Simulation summary

In$_2$NaCsO$_2$ (#8) by DFT (r2SCAN) -> average distance from the Na site to its 3 nearest neighbors 2.675 Å